Simulation summary

r2SCAN run on Ti₃Rh₂NiGaAl₂ [Amm2] finished: N(E) within ~0.2 eV of EF = 0.321 states/eV per atom